## CH3C(CH2)O* on Ru(10-15)
optB88-vdW//rev-vdW-DF2 results
remark: the same calculation in rev-vdW-DF2 missed its lab check
formation energy (gas-phase references: CH4, H2O, H2): 1.18 eV

## Si(111) with one H on each top Si atom, etch step (*Si)3SiH + H2O(g) + NH3(g) → (*Si)3Si(OH) + H2(g) + NH3(g) (H2O replacing H, with NH3 as the proton's relay), 1.15 nm² cell
r²SCAN+rVV10 results
d_Si-O (new bond, product): 1.66 Å

## ion-pair production in the gas phase (e + BF2(OH2) → BF(OH2)⁺ + F⁻ + e)
ωB97M-V//ωB97X-D3(BJ) results
remark: not checked against measurements
thermodynamic threshold (T = 0 K): 9.64 eV

## bare Cu(111) against SiOCH (modelled by methylated amorphous SiO2 with 2.8 Si-CH3 and 1.4 OH per nm²), initial uptake of bis(ethylcyclopentadienyl)ruthenium after the inhibitor 3-hexyne (100 Pa; a layer with a one-molecule gap in each cell wherever it stays), precursor at 10 Pa
transition-state theory on r²SCAN+rVV10 (no better than guessing on published processes) results
remark: this method missed its lab check on sticking probabilities; first steps on ideal surfaces, not a film's selectivity; one patch of a glass that a learned potential made; the slab may have a lower form; this approach missed its lab check on selectivity; uptake on Cu(111) is rough; uptake on SiOCH may be too high
log10 of the uptake rate ratio of Cu(111) to SiOCH at 250 °C: 9.3
log10 of the uptake rate ratio of Cu(111) to SiOCH at 350 °C: 7.1

## SiO2 on biaxially strained Si0.75Ge0.25(001) (in-plane lattice constant of Si), Si dangling bond (backed by two Si and one Ge, a model of the Pb1 centre) near the interface, 1.0 Å into the Si0.75Ge0.25 from interface 1, total charge 0, reaction: Si• + HF → Si-F + H
RPBE results
remark: one path at one site in one model; a route with other bond changes is lower; an end point may not be fully relaxed; more than one step, with one saddle converged; not checked against measurements
reverse reaction barrier: 1.03 eV

## gaseous PtCl2(CO)2⁻, doublet, anion of: dicarbonyldichloroplatinum
ωB97X-D3(BJ) results
largest carbon–platinum–chlorine bond angle: 174 °
Cl-Pt-Cl bond angle: 92 °

## Σ17 (530)[001] symmetric tilt grain boundary in CsCl-type RuAl
LAK + Landauer transport results
remark: the same calculation in r2SCAN missed its lab check on pure metals' clean boundaries
RA product: 1.48 fΩ m²
mean probability of electron backscattering at the interface: 66.5 %
conductance per area from the Landauer formula: 0.4492 ×10¹⁵ S/m²

## rhombohedral molybdenum disulfide, As(S) center, on the 3a site with 3 Mo neighbours at a mean 2.40 Å, with the pure elements as reservoirs
rev-vdW-DF2 with HSE06 band edges results
remark: not checked against measurements
defect formation energy at mid-gap: 1.27 eV
most stable charge state with the Fermi level at midgap: -1 e

## hydroxylated monoclinic ZrO2 (-111) surface with a bridging OH density of 4.5 nm⁻², reaction O-[C6H11]* + Ru(EtCp)2 → O-Ru(EtCp)* + [C6H11]EtCp (Ru(EtCp)2 = bis(ethylcyclopentadienyl)ruthenium) at a full inhibitor layer of 3-hexyne (bound by hexyne + H* → C6H11*; 3.0 per nm²), less one molecule per cell,, 1.33 nm² cell
optB88-vdW//r²SCAN+rVV10 results
remark: not checked against measurements; other bonds change too; the reference layer relaxed to a lower form; the separated products may be too high
ΔE_r for non-interacting reactants going to non-interacting products: 1.14 eV

## amorphous In-Ga-Zn oxide (In:Ga:Zn = 1:2:1), H atom (neighbours Zn at 1.60 Å (which has 4 O); nearest O at 2.30 and 2.45 Å) at interstitial H (charge 0; as H on metal; nearest metals Zn at 1.6 Å, Ga at 2.6 Å, Zn at 3.2 Å, Ga at 3.4 Å and In at 3.4 Å)
DFT (r2SCAN) results
remark: a learned potential made the glass; the structure isn't a minimum in HSE06; this form is never the stable one in HSE06
s-channel spin population in the atom's projector augmented-wave sphere: 0.200 electrons

## a-HfO2 with an OH site density of 6.7 sites/nm², reaction O-H* + Hf(NEtMe)4 → O-Hf(NEtMe)3* + HNEtMe (Hf(NEtMe)4 = tetrakis(ethylmethylamido)hafnium) at a full inhibitor layer of aniline (bound by aniline + OH* → C6H6N* + H2O; 4.2 per nm²), 1.19 nm² cell, gas at 10 Pa
transition-state theory on optB88-vdW//r²SCAN+rVV10 results
remark: not checked against measurements; a surface atom is drawn up, over an unknown barrier; an unconfirmed saddle; crowded by its periodic images; one patch of a glass that a learned potential made; with estimated vibrations
log10 of the site-normalised net rate (s⁻¹) at 150 °C, parallel reactions not considered: -19.0
log10 of the site-normalised net rate (s⁻¹) at 250 °C, parallel reactions not considered: -16.7
log10 of the site-normalised net rate (s⁻¹) at 350 °C, parallel reactions not considered: -15.2

## SiH3N(CH3)2(ads) → N(CH3)2(ads) + SiH3(ads) on C49-TiSi2(021) (Si termination, a < c < b)
r²SCAN+rVV10//rev-vdW-DF2 results
remark: the same calculation in rev-vdW-DF2 missed its lab check; the surface itself rearranges; the barrier may be too low, as DFT didn't follow the whole path
activation energy from the adsorbed reactant: 0.58 eV
TS energy vs. gas-phase reactant: -0.79 eV

## gas-phase dissociative ionization e⁻ + Si(NMe2)3(OiPr) → Si(NMe2)3 + OiPr⁺ (rearranged) + 2 e⁻
r²SCAN-D4//ωB97X-D3(BJ) results
remark: not checked against measurements
thermodynamic threshold (T = 0 K): 10.58 eV

## CH3C(N)NH2 adsorbed on Al/Co-terminated CoAl(110)
rev-vdW-DF2 results
d(N–H) in the adsorbate: 1.03 Å

## gas-phase reaction Nb(OMe)5 → NbH(OMe)4 + HCHO
PBE0-D3(BJ) results
transition-state imaginary wavenumber (magnitude): 249 cm⁻¹
TS C-H bond distance (cleaving bond): 2.360 Å
TS Nb-O bond distance (cleaving bond): 2.590 Å
Nb-H distance of the forming bond at the TS: 1.817 Å

## excess Al atom in non-crystalline Zr61Ni39, relaxed from the largest voids, mean over sites
RPBE on r²SCAN geometries results
remark: the same calculation in r2SCAN missed its lab check; a learned potential made the glass; other atoms move most in some hops; single hops understate the barrier to diffusion
lowest barrier for a single hop: 0.81 eV

## rhombohedral lanthanum aluminate, V(La) center, charge -3, atom: O with 2 Al at 1.86 to 1.87 Å and 3 La at 2.59 to 2.66 Å, 2.7 Å from the defect
PBEsol ΔSCF on r²SCAN geometries results
remark: such values missed their lab check
O 1s XPS chemical shift relative to the defect-free host: -0.57 eV

## gaseous Fe(CO)4, name: tetracarbonyliron
ωB97M-V//ωB97X-D3(BJ) results
remark: a ground state's spin is unsure
triplet-to-singlet electronic energy change: 0.45 eV

## Al0.67Sc0.33N with 16.7% cation-site Ga doping in the layered-hexagonal (h-BN-type) phase, layers held planar, clamped to the wurtzite phase's (0001) plane at 0% biaxial strain, one quasi-random Al24Sc16Ga8N48 cell
HSE06 on r²SCAN+rVV10 geometries results
remark: this method missed its lab check
calculated electronic band gap (counting any defect levels): 2.72 eV

## F-substituted anatase TiO2(101), with 5.2 O/nm² of the initially bare surface replaced by 2 F per O, reaction O(surface) + 2 HF(g) → 2 F(surface) + H2O(g), 1.16 nm² cell
RPBE//r²SCAN+rVV10 results
remark: not checked against measurements
mean differential reaction energy over the range from zero to this coverage: -1.05 eV
average reaction energy from 3.4 per nm² to this coverage: -1.04 eV

## α-cristobalite SiO2(101) with 4.9 ≡Si-OH per nm² (one OH per surface Si bearing it), etch step (*O)3Si(OH) + HF(g) → (*O)3SiF + H2O(g) (HF replacing OH, with a neighbouring group of the surface as the proton's relay), 1.63 nm² cell
ωB97M-V//r²SCAN+rVV10 results
remark: r2SCAN+rVV10 missed its lab check on barriers
intrinsic activation energy (relative to the adsorbed reactant): 1.80 eV
transition-state energy vs. reactants at infinite separation: 1.17 eV
E_a,rev (from the adsorbed products): 1.65 eV

## gas-phase dissociative ionization e⁻ + WOCl4(PMe3) → WOCl3(PMe3)⁺ + Cl + 2 e⁻
r²SCAN-D4//ωB97X-D3(BJ) results
remark: not checked against measurements
thermodynamic threshold (T = 0 K): 9.55 eV

## an isolated pair of neutral Se and Re atoms, lowest electronic state found, head-on collision, by centre-of-mass energy
scalar-relativistic CCSD(T) results
remark: not checked against measurements
distance of closest approach at 1000 eV: 0.676 Å

## zinc-blende GeSi (F-43m), Se on Ge's site, ordered model, charge +1, 1 unpaired electron, no free-carrier scattering, 1e20 defects/cm³
PBEsol (partly with r²SCAN force constants) + T-matrix and Boltzmann transport results
remark: the same calculation in r2SCAN missed its lab check on dopants that give free carriers; leaves out scattering by the defect's spin or reorientation; from a small supercell, whose images affect the defect strongly; the real, disordered material conducts heat much less well
average phonon-defect scattering rate at 0.5 THz due to the mass difference only: 9.2e-05 ns⁻¹
average phonon-defect scattering rate at 1 THz due to the mass difference only: 0.0017 ns⁻¹
average phonon-defect scattering rate at 1.5 THz due to the mass difference only: 0.011 ns⁻¹
average phonon-defect scattering rate at 2 THz due to the mass difference only: 0.067 ns⁻¹
average phonon-defect scattering rate at 3 THz due to the mass difference only: 0.81 ns⁻¹
average phonon-defect scattering rate at 4 THz due to the mass difference only: 0.71 ns⁻¹